According to MACE-MPA-0 (machine-learned potential), Ag₂PbHfO₄ [No. 164] has a lowest zone-center optical phonon frequency (negative if imaginary) of 11.43 cm^-1.
According to DFT-LDA, NiAl₂ [No. 225] has a lowest zone-center optical phonon frequency (negative if imaginary) of 283.8 cm^-1.
According to rev-vdW-DF2, ZnSiN2 [P-6m2] has a lowest zone-center optical phonon frequency (negative if imaginary) of -328.4 cm^-1.
At the PET-OMAD-S (machine-learned potential) level, Al₄Ta₃C₆ [No. 166] shows a lowest zone-center optical phonon frequency (negative if imaginary) of 79.69 cm^-1.
At the SevenNet-l3i5 (machine-learned potential) level, CoZnOTe [No. 160] shows a lowest zone-center optical phonon frequency (negative if imaginary) of 37.79 cm^-1.
At the PET-OMAD-S (machine-learned potential) level, Sn₂CGe [No. 25] (remark: doubtful: it relaxed to a cell whose proportions differ from the given one's by over 8%) shows a lowest zone-center optical phonon frequency (negative if imaginary) of 55.02 cm^-1.
According to DFT (PBEsol), Sn₂Ge₃Si₃ [No. 156] (at 8 GPa) has a lowest zone-center optical phonon frequency (negative if imaginary) of 24.94 cm^-1.
At the DFT (PBE) level, Li2MgNb2O7 [I4/mmm] shows a lowest zone-center optical phonon frequency (negative if imaginary) of -227.7 cm^-1.
According to DFT (PBEsol), Sr2HfPbO6 [Fm-3m] has a lowest zone-center optical phonon frequency (negative if imaginary) of -186.2 cm^-1 and an orientationally averaged electronic relative permittivity εr,∞ of 4.726.
At the GFN1-xTB (tight binding) level, Si5Ge7 [Cm] shows a lowest zone-center optical phonon frequency (negative if imaginary) of 53.64 cm^-1.
At the MACE-MPA-0 (machine-learned potential) level, PtIr₃GeSi₃ [No. 6] shows a lowest zone-center optical phonon frequency (negative if imaginary) of 60.51 cm^-1.
According to PET-OMat-S (machine-learned potential), Cu4NH [P-43m] (-1.2% biaxial strain in the (001) plane) has a lowest zone-center optical phonon frequency (negative if imaginary) of 63.22 cm^-1.